With mBEEF, we obtain for Sn-site Be (Be(Sn)) in Cu3Sn [P6_3/mmc] (1 in 6) a density of states within about 0.4 eV of the Fermi level of 0.279 states/eV per atom.
With r2SCAN+SOC, we obtain for Sc-site Ti (Ti(Sc)) in SrMgSc2Au4 [R-3m] (1 in 8) a density of states within about 0.4 eV of the Fermi level of 0.553 states/eV per atom.
Calculations on Mg-site Zn (Zn(Mg)) in Mg2NiCu3 [R-3m] (1 in 8) with HSE yield a density of states within about 0.4 eV of the Fermi level of 0.272 states/eV per atom.
With AM05, we obtain for a neutral vacant O site (Va(O)) in BaLaAl2O6 [Fm-3m] (40-atom cell) a density of states within about 0.4 eV of the Fermi level of 0.501 states/eV per atom.
Calculations on a neutral Se interstitial (Se(i)) in Cu2ZnAlSe4 [I-42m] (32-atom cell) with r²SCAN yield a density of states within about 0.4 eV of the Fermi level of 0.469 states/eV per atom.
Calculations on a neutral Li interstitial in SnHf2MoS8 [C2/m] (24-atom cell) with r²SCAN yield a density of states within about 0.4 eV of the Fermi level of 0.369 states/eV per atom.
Calculations on a neutral vacant vanadium site (Va(V)) (next to 8 V) in V7Ru [Im-3m] (32-atom cell) with HSE yield a density of states within about 0.4 eV of the Fermi level of 0.918 states/eV per atom.
Calculations on O substituting for N (site 2 of 4) in Zr2Ti4NbN7 [R-3m] (4.76% O) with r2SCAN+D3(BJ)-ATM yield a density of states within about 0.4 eV of the Fermi level of 0.387 states/eV per atom.